First-principles data

CaNb2O6 (Pbcn); DFT (r2SCAN); hole self-trapping energy: 0.55 eV; depth of the self-trapped hole's level: 1.73 eV
RbMn6Ge2 (P4/mmm); DFT (r2SCAN) (remark: the magnetic order is undecided); net magnetic moment: 0.00 μB per atom
Lu4Hf2C5 (C2/m); DFT (r2SCAN); formation energy: -0.67 eV per atom
Ca3V2O8 (I4_122); DFT (r2SCAN); volume: 13.6 Å³ per atom
Lu2Sc3O7 (C2/m); DFT (r2SCAN); net magnetic moment: 0.00 μB per atom
Sr3CrO5 (P4/nmm); r²SCAN+U; calculated least direct gap: 2.12 eV
CsVF3 (R-3m); r²SCAN+U; bulk modulus: 42 GPa
Ca3Sc4O9 (R3); DFT (r2SCAN); volume: 12.9 Å³ per atom
SrCu2O2 (I41/amd), Rb on Sr's site; a hydrogen-like model (on r²SCAN's band mass) (remark: a hydrogen-like estimate); dopant acceptor level above the valence-band top: 0.10 eV; defect's deepest level, from the nearer band edge: 0.10 eV
(10-10)-oriented Ga38As33 surface (P31m); RPBE (remark: on the Ga6As5 side of (10−10), nearest to As and Ga); barrier to splitting gaseous H2 in RPBE: 0.37 eV; transition-state energy for splitting H2 in RPBE: 0.37 eV
Mg11Al2O2(NH)2(CN2)9Cl2 (P-3m1), (0001) surface; DD-RSH-CAM, as a correction to r²SCAN+rVV10 (remark: the crystal distorts in a learned potential); electron affinity by DD-RSH-CAM: 0.09 eV; ionisation energy by DD-RSH-CAM at the most stable face: 2.39 eV
Cs2Cd3S4 (Pnma); r²SCAN+rVV10; shear modulus: 14 GPa; Young's modulus: 35 GPa
Pa2CF (R-3m); r²SCAN+rVV10; density: 12.80 g/cm³; energy above competing phases: 155 meV/atom; cohesive energy: 7.02 eV/atom; states at Fermi level: 0.96 per eV per atom
W3Al (Pm-3n); DFT (r2SCAN); net magnetic moment: 0.00 μB per atom
Lu2O2Te (Pnma); DFT (r2SCAN); density: 9.12 g/cm³; energy above competing phases: -72 meV/atom; cohesive energy: 6.49 eV/atom
(301)-oriented LiB4N4 surface (C2/m); r²SCAN+rVV10; work function: 2.79 eV
(310)-oriented Nb2VAl surface (Fm-3m); r²SCAN+rVV10; work function: 4.03 eV
Pb5Tc2O12 (Cmcm); DFT (r2SCAN); volume: 20.4 Å³ per atom
Ag4Hg4V3O12(PO4) (C2); DFT (r2SCAN); density: 6.97 g/cm³; energy above competing phases: 4 meV/atom; cohesive energy: 4.16 eV/atom
Rb3Zr2I7 (C2/c); DFT (PBEsol); bulk modulus: 13 GPa
As2O3 (P2_1); r²SCAN+rVV10; formation energy: -1.29 eV per atom [experiment: As2O3 (phase not stated): formation enthalpy = -157 kcal/mol, or -1.362 eV/atom (298 K)]
(001)-oriented SrO2 surface (I4/mmm); r²SCAN+rVV10; surface energy: 0.47 J/m²
(10-12)-oriented Nb2Co3Ge surface (P6_3/mmc); DFT (r2SCAN); work function: 3.89 eV
(011)-oriented K2CuVSe4 surface (Fddd); DFT (r2SCAN) (remark: perhaps lowered by a distortion); surface energy: 0.12 J/m²